Within HSE06 on r²SCAN geometries, a Zn atom (neighbours O at 1.98, 2.00, 2.02 and 2.02 Å; nearest metal Zn at 2.78 Å; 5.06 Å from the defect) at an O vacancy (charge +1; the missing O was bonded to 1 In, 1 Ga and 1 Zn; nearest metals In at 1.8 Å, Zn at 2.0 Å, Ga at 2.8 Å, In at 3.6 Å and Zn at 4.0 Å) in low-density non-crystalline InGaZnO₄ (mass density 4.75 g/cm³) (remark: not checked against measurements; a learned potential made the glass; the isotropic part lacks core polarization; this form is never the stable one in HSE06) is found to have an A_iso(⁶⁷Zn) of 3.6 MHz, a ⁶⁷Zn HFC tensor principal value of least magnitude of 2.8 MHz, a principal ⁶⁷Zn HFCC (middle in magnitude) of 3.0 MHz and a largest-magnitude ⁶⁷Zn A-tensor principal component of 5.0 MHz.
A Zn atom (neighbours O at 1.93, 1.96, 2.00 and 2.03 Å; nearest metal Zn at 2.91 Å; 5.93 Å from the defect) at an O vacancy holding one H (charge 0; as H on metal; the missing O was bonded to 1 Ga and 2 Zn; nearest metals Ga at 1.6 Å, Zn at 2.1 Å, Zn at 2.9 Å, Zn at 3.1 Å and Zn at 3.5 Å) in amorphous GaZnO_x (Ga/Zn = 1/5) was studied in r2SCAN meta-GGA (remark: not checked against measurements; a learned potential made the glass; the isotropic part lacks core polarization; this form is never the stable one in HSE06), where its A_iso(⁶⁷Zn) equals 7.1 MHz, its ⁶⁷Zn HFC tensor principal value of least magnitude equals 6.7 MHz, its principal ⁶⁷Zn HFCC (middle in magnitude) equals 6.9 MHz and its largest-magnitude ⁶⁷Zn A-tensor principal component equals 7.6 MHz.
Within LAK on r²SCAN geometries, a Zn atom (neighbours O at 1.91, 1.94, 1.96 and 2.02 Å; nearest metal Zn at 2.91 Å; 3.95 Å from the defect) at interstitial H (charge 0; as H on metal; nearest metals Zn at 1.7 Å, Zn at 1.7 Å, Zn at 2.6 Å, Zn at 3.3 Å and Ga at 3.4 Å) in a-InGaZnO (In:Ga:Zn = 1:3:6) (remark: a learned potential made the glass; the structure isn't a minimum in HSE06; the isotropic part lacks core polarization; this form is never the stable one in HSE06) is found to have an A_iso(⁶⁷Zn) of -16.5 MHz, a ⁶⁷Zn HFC tensor principal value of least magnitude of -12.7 MHz, a principal ⁶⁷Zn HFCC (middle in magnitude) of -15.7 MHz and a largest-magnitude ⁶⁷Zn A-tensor principal component of -21.1 MHz.
A Zn atom (neighbours O at 1.88, 1.92 and 2.05 Å; nearest metal Zn at 2.66 Å; 2.2 Å from the defect) at an O vacancy (charge +1; the missing O was bonded to 1 Ga and 2 Zn; nearest metals Ga at 1.9 Å, Zn at 2.2 Å, Zn at 2.3 Å, Zn at 3.3 Å and Zn at 3.4 Å) in amorphous GaZnO_x (Ga/Zn = 1/2) was studied in r2SCAN meta-GGA (remark: not checked against measurements; a learned potential made the glass; the isotropic part lacks core polarization; this form is never the stable one in HSE06), where its A_iso(⁶⁷Zn) equals 22.3 MHz, its ⁶⁷Zn HFC tensor principal value of least magnitude equals 18.9 MHz, its principal ⁶⁷Zn HFCC (middle in magnitude) equals 21.2 MHz and its largest-magnitude ⁶⁷Zn A-tensor principal component equals 26.6 MHz.